Relaxed structures from a DFT study of interstitial H next to interstitial O in La2O3 (P-3m1); at a 6-fold site of O

They can include metastable forms, forms that only their symmetry keeps from distorting, and reference structures, such as a clean host or a free molecule. Many lattices were held, and may come from another functional. Learned potentials proposed many of the starting structures, and made any amorphous part.

A supercell with the defect (1 H, 28 La and 43 O atoms, charge +1), relaxed in r2SCAN:
72
Lattice="9.8381 -3.408 0 1.9676 -10.224 -6.127 -1.9676 10.224 -6.127" pbc="T T T"
O 9.224 -3.149 -11.877
H 6.411 -3.131 -11.562
La 2.028 -1.157 -10.691
La 5.845 -0.952 -10.667
La -0.086 2.331 -10.675
La 7.919 -4.754 -10.581
O 7.636 -2.366 -10.102
O 3.976 -2.283 -10.073
O 1.895 1.138 -10.083
O 9.915 -5.723 -10.017
O 5.86 1.224 -10.021
O 9.853 -7.975 -8.264
O 5.947 -7.927 -8.337
O 3.912 -4.549 -8.279
O 7.873 2.232 -8.315
O -0.091 2.27 -8.305
O 3.886 2.281 -8.276
O 7.897 -4.611 -8.223
O 2 -1.131 -8.245
O 5.878 -1.065 -8.24
La 3.934 4.514 -7.669
La 7.877 -9.063 -7.635
La 1.978 -5.695 -7.601
La 5.876 -5.686 -7.601
La 9.891 -5.715 -7.57
La 3.949 -2.286 -7.608
La 7.805 -2.303 -7.643
La 1.915 1.142 -7.638
La 5.884 1.175 -7.588
La 0.013 4.558 -7.619
O 5.901 -3.412 -6.173
O 3.888 6.799 -6.176
O 5.915 -10.195 -6.093
O 7.848 -6.852 -6.114
O 3.949 -6.816 -6.148
O 1.977 -3.417 -6.135
O 0.004 0.025 -6.13
O 3.938 0.037 -6.083
O 7.881 0.035 -6.083
O 1.914 3.425 -6.15
O 5.914 3.413 -6.105
O 0.017 6.784 -6.13
O 9.797 -10.184 -6.039
La 1.981 -1.113 -4.659
La -0.016 2.264 -4.653
La 9.824 -7.952 -4.631
La 5.84 -7.933 -4.62
La 7.864 -4.55 -4.645
La 3.932 -4.519 -4.61
La 5.893 -1.101 -4.639
La 7.896 2.23 -4.606
La 3.934 2.263 -4.649
La 1.904 5.649 -4.578
O 5.893 -5.674 -3.965
O 9.833 -5.683 -4.016
O 3.947 -2.263 -3.996
O 7.853 -2.272 -4.003
O 1.973 1.167 -3.992
O 5.91 1.153 -3.963
O 3.883 4.547 -3.951
O 1.985 -5.64 -3.938
O -0.002 4.517 -3.919
O 2.001 -1.145 -2.268
O 7.866 -4.541 -2.185
O 5.888 -1.13 -2.174
O -0.008 2.251 -2.155
O 3.97 -4.508 -2.148
La 9.841 -5.747 -1.607
La 3.885 -2.231 -1.552
La 7.858 -2.241 -1.606
La 2.034 1.185 -1.592
O 0.522 -0.304 -0.346

A supercell with the defect (1 H, 28 La and 43 O atoms, charge +1), relaxed in HSE06:
72
Lattice="9.8381 -3.408 0 1.9676 -10.224 -6.127 -1.9676 10.224 -6.127" pbc="T T T"
O 9.224 -3.144 -11.91
H 6.391 -3.134 -11.571
La 2.04 -1.16 -10.68
La 5.843 -0.945 -10.65
La -0.101 2.324 -10.664
La 7.926 -4.746 -10.58
O 7.631 -2.364 -10.094
O 3.981 -2.289 -10.064
O 1.887 1.138 -10.08
O 9.915 -5.72 -10.021
O 5.858 1.228 -10.012
O 9.854 -7.977 -8.268
O 5.936 -7.937 -8.333
O 3.911 -4.554 -8.283
O 7.873 2.243 -8.311
O -0.099 2.268 -8.305
O 3.88 2.283 -8.277
O 7.901 -4.612 -8.233
O 2.006 -1.131 -8.246
O 5.876 -1.059 -8.232
La 7.796 -2.31 -7.651
La 3.934 4.512 -7.683
La 7.876 -9.058 -7.639
La 1.979 -5.694 -7.611
La 5.877 -5.69 -7.614
La 9.895 -5.717 -7.584
La 3.952 -2.294 -7.616
La 1.907 1.144 -7.647
La 5.884 1.185 -7.592
La 0.012 4.559 -7.625
O 3.957 -6.814 -6.154
O 5.904 -3.419 -6.191
O 1.898 3.426 -6.15
O 3.882 6.795 -6.188
O 5.92 -10.198 -6.072
O 7.851 -6.856 -6.117
O 1.974 -3.419 -6.142
O 0.01 0.024 -6.128
O 3.94 0.049 -6.064
O 7.879 0.052 -6.069
O 5.91 3.417 -6.107
O 0.036 6.774 -6.13
O 9.785 -10.176 -6.026
La 1.983 -1.109 -4.653
La 9.822 -7.952 -4.62
La 5.834 -7.935 -4.612
La 7.865 -4.552 -4.638
La 3.93 -4.526 -4.604
La 5.889 -1.09 -4.632
La 7.896 2.227 -4.597
La -0.018 2.266 -4.646
La 3.932 2.259 -4.635
La 1.902 5.643 -4.57
O 5.895 -5.675 -3.966
O 9.833 -5.68 -4.012
O 3.948 -2.268 -4.002
O 7.847 -2.271 -4.007
O 1.967 1.168 -3.984
O 5.91 1.157 -3.956
O 3.891 4.547 -3.954
O 1.981 -5.646 -3.939
O -0.001 4.516 -3.913
O 2.007 -1.147 -2.273
O 3.97 -4.513 -2.16
O 7.867 -4.539 -2.19
O 5.883 -1.125 -2.179
O -0.015 2.247 -2.155
La 9.844 -5.738 -1.616
La 3.885 -2.239 -1.569
La 7.847 -2.239 -1.624
La 2.023 1.179 -1.596
O 0.521 -0.315 -0.315

A supercell with the defect (1 H, 28 La and 43 O atoms, charge +1), relaxed in PBEsol:
72
Lattice="9.8381 -3.408 0 1.9676 -10.224 -6.127 -1.9676 10.224 -6.127" pbc="T T T"
O 9.225 -3.151 -11.877
H 6.436 -3.112 -11.558
La 2.025 -1.144 -10.684
La 5.828 -0.943 -10.662
La -0.113 2.333 -10.67
La 7.917 -4.766 -10.587
O 7.616 -2.38 -10.122
O 3.961 -2.281 -10.065
O 1.88 1.152 -10.081
O 9.918 -5.726 -10.02
O 5.852 1.231 -10.012
O 9.857 -7.976 -8.267
O 5.943 -7.938 -8.335
O 3.915 -4.544 -8.292
O 1.999 -1.118 -8.253
O 7.868 2.231 -8.318
O -0.119 2.268 -8.316
O 3.876 2.28 -8.281
O 7.898 -4.617 -8.241
O 5.875 -1.063 -8.249
La 7.786 -2.321 -7.658
La 3.933 4.511 -7.68
La 7.88 -9.058 -7.635
La 1.987 -5.687 -7.61
La 5.873 -5.691 -7.611
La 9.897 -5.716 -7.584
La 3.943 -2.287 -7.617
La 1.893 1.156 -7.649
La 5.878 1.18 -7.595
La 0.016 4.561 -7.625
O 3.966 -6.798 -6.168
O 1.988 -3.406 -6.152
O 5.907 -3.413 -6.195
O 1.883 3.42 -6.169
O 3.894 6.794 -6.174
O 5.917 -10.187 -6.064
O 7.857 -6.852 -6.113
O 0.003 0.027 -6.132
O 3.949 0.04 -6.055
O 5.902 3.398 -6.099
O 0.03 6.764 -6.147
O 9.787 -10.162 -6.005
O 7.872 0.044 -6.049
La 1.988 -1.108 -4.651
La 9.819 -7.957 -4.624
La 5.834 -7.933 -4.614
La 7.871 -4.557 -4.638
La 3.935 -4.521 -4.605
La 5.897 -1.093 -4.628
La 3.938 2.25 -4.636
La 7.897 2.22 -4.597
La -0.024 2.267 -4.646
La 1.906 5.653 -4.572
O 5.896 -5.673 -3.961
O 9.843 -5.682 -4.009
O 3.95 -2.265 -3.987
O 7.851 -2.281 -3.993
O 1.965 1.167 -3.982
O 1.988 -5.639 -3.937
O 5.912 1.152 -3.942
O 0.004 4.518 -3.91
O 3.88 4.534 -3.948
O 2.009 -1.142 -2.264
O 7.871 -4.552 -2.191
O 3.973 -4.511 -2.162
O 5.894 -1.129 -2.17
O -0.016 2.255 -2.154
La 9.853 -5.748 -1.617
La 7.857 -2.255 -1.615
La 3.892 -2.24 -1.562
La 2.025 1.187 -1.596
O 0.517 -0.308 -0.35

A supercell with the defect (1 H, 28 La and 43 O atoms, charge +1), relaxed in RPBE:
72
Lattice="9.8381 -3.408 0 1.9676 -10.224 -6.127 -1.9676 10.224 -6.127" pbc="T T T"
O 9.214 -3.143 -11.884
H 6.418 -3.128 -11.556
La 2.036 -1.157 -10.686
La 5.844 -0.949 -10.667
La -0.088 2.333 -10.674
La 7.923 -4.76 -10.581
O 7.627 -2.371 -10.1
O 3.98 -2.287 -10.07
O 1.893 1.139 -10.081
O 9.922 -5.725 -10.017
O 5.859 1.229 -10.021
O 9.855 -7.978 -8.261
O 5.943 -7.929 -8.333
O 3.913 -4.551 -8.276
O 7.875 2.232 -8.312
O -0.096 2.27 -8.302
O 3.885 2.28 -8.273
O 7.9 -4.614 -8.222
O 2.004 -1.13 -8.24
O 5.878 -1.062 -8.234
La 3.937 4.513 -7.671
La 7.877 -9.059 -7.633
La 1.98 -5.696 -7.6
La 5.878 -5.687 -7.599
La 9.895 -5.717 -7.569
La 3.952 -2.29 -7.606
La 7.802 -2.307 -7.643
La 1.911 1.145 -7.637
La 5.885 1.178 -7.586
La 0.018 4.56 -7.617
O 5.902 -3.415 -6.18
O 1.912 3.428 -6.153
O 3.89 6.799 -6.177
O 5.915 -10.197 -6.085
O 7.849 -6.855 -6.116
O 3.945 -6.822 -6.149
O 1.979 -3.418 -6.136
O 0.003 0.026 -6.13
O 3.94 0.042 -6.076
O 7.88 0.04 -6.076
O 5.917 3.418 -6.109
O 0.025 6.782 -6.133
O 9.795 -10.183 -6.033
La 1.982 -1.111 -4.662
La -0.021 2.265 -4.657
La 3.931 2.261 -4.65
La 9.825 -7.954 -4.633
La 5.836 -7.935 -4.621
La 7.865 -4.552 -4.648
La 3.933 -4.519 -4.611
La 5.891 -1.094 -4.642
La 7.899 2.228 -4.608
La 1.906 5.648 -4.579
O 5.894 -5.676 -3.971
O 9.834 -5.684 -4.02
O 3.949 -2.263 -4.001
O 7.848 -2.272 -4.008
O 1.969 1.169 -3.994
O 5.91 1.158 -3.963
O 3.884 4.544 -3.953
O 1.987 -5.64 -3.94
O 0 4.516 -3.921
O 2.004 -1.144 -2.271
O 7.867 -4.542 -2.189
O 5.884 -1.124 -2.173
O -0.013 2.251 -2.156
O 3.974 -4.507 -2.15
La 9.841 -5.748 -1.61
La 3.884 -2.231 -1.552
La 7.851 -2.239 -1.613
La 2.03 1.188 -1.592
O 0.529 -0.313 -0.338
